According to HSE, a C dangling bond (backed by three Si, a C adatom over a second-layer C) with added F near the interface of nitrided SiO2 on the polar faces of 4H-SiC (interface 1, 4H-SiC(0001) (Si face) against nitrided a-SiO2, site 0.4 Å into the SiO2) (remark: one site in one model; the site was built around H, so may be tight; a lower structure may be missing; not checked against measurements) has an E_bind(F) w.r.t. F_i 7.3 Å into 4H-SiC, positive if bound, E_F at VBM(4H-SiC) of 2.29 eV, an energy gained by moving F from an interstitial site 7.3 Å into 4H-SiC to the bound site, E_F at the gap centre of 4H-SiC of 4.36 eV and a F binding energy, interstitial reference 7.3 Å into the 4H-SiC (positive = bound), n-type limit with E_F at the 4H-SiC CBM of 3.76 eV.